Simulation summary

SiGe in Iba2, (100) surface, 6.8 Å film, hydrogen-capped
functional: r2SCAN meta-GGA
slab thickness between the outermost non-H nuclei: 4.558 angstrom
shortest distance between non-H atoms: 2.347 angstrom